DFT results

[B3LYP-D4/C-PCM with 12 explicit outer waters] aqueous [Zr(C₂H₃O₂)₂(OH)₂(H₂O)] complex, pentagonal bipyramidal, singlet, ligand bound by 4 carboxyl O; ligand, in any protonation state: acetate: mean Zr–O_carboxyl distance = 2.301 Å, Zr–O(H) bond length (avg.) = 1.980 Å, mean zirconium–oxygen distance for inner-sphere water ligands = 2.270 Å, nHB donated to outer-shell waters = 4, number of H-bonds accepted from outer-shell waters = 5
[B3LYP-D4/C-PCM with 12 explicit outer waters] [Zr(C₃H₂O₄)(OH)₃(H₂O)]⁻ in aqueous solution, octahedral, singlet, ligand bound by 2 carboxyl O; ligand, in any protonation state: malonate: mean Zr–O_carboxyl distance = 2.168 Å, Zr–O(H) bond length (avg.) = 2.026 Å, mean zirconium–oxygen distance for inner-sphere water ligands = 2.353 Å, nHB donated to outer-shell waters = 5, number of H-bonds accepted from outer-shell waters = 6